Simulation summary

TiSnS4 in P2/m by PBE (remark: doubtful: it includes the strain energy of another functional's geometry) → energy of formation -0.74 eV per atom
Ba2ZnMoO6 in Fm-3m by r2SCAN → theoretical smallest direct gap 2.699 eV
TaW3N4 in Amm2, +2% (001) biaxial strain, out-of-plane dimension fixed by PET-OMAD-S (machine-learned potential) → energy relative to the unstrained cell 20.34 meV/atom, mean in-plane stress, positive in tension 15.33 GPa
Ta2WMo2 in C2/m by PBEsol → volume 16.2 Å³ per atom
InGaAs2 in Cm, uniaxially strained by +1.2% along [100] by MACE-MPA-0 (machine-learned potential) → volume 26.9 Å³ per atom
VSnTe4 in P-3m1 by LDA (remark: doubtful: it includes the strain energy of another functional's geometry) → energy of formation -0.12 eV per atom
AgBiO2 in Pmc21, -2% biaxial strain in the (001) plane by PBE → lattice constant a 4.524 Å, lattice constant b 5.845 Å, lattice constant c 5.035 Å, density 8.701 g/cm³, mean distance to the nearest neighbour 2.268 Å, shortest distance from Ag to its first shell of neighbours 2.433 Å
Bi3SbSe3Te3 in R3m, +4.5% shear, axes [11-20] and [1-100] by PBE+D3(BJ) → mean distance to the nearest neighbour 2.962 Å, shortest distance from Bi to its first shell of neighbours 2.867 Å, longest distance from Bi to its first shell of neighbours 3.215 Å
Hg3SSeTe in P3m1, (0001)-plane biaxial strain: +0.8% by revPBE → volume 32.5 Å³ per atom
AlB6P7 in Fmm2 by PBE+D3(BJ) → density 2.241 g/cm³, mean distance to the nearest neighbour 1.872 Å, lattice constant a 6.930 Å, lattice constant b 23.27 Å, lattice constant c 5.674 Å, mean distance from the P site to its first shell of neighbours 1.861 Å
InBAl2As4 in Pm by PET-MAD-S 1.6 (machine-learned potential) (remark: without LO-TO splitting) → top optical phonon 565 cm⁻¹
SnGeO4 in Cmmm, uniaxially strained by +0.75% along [010] by PBE → volume 11.2 Å³ per atom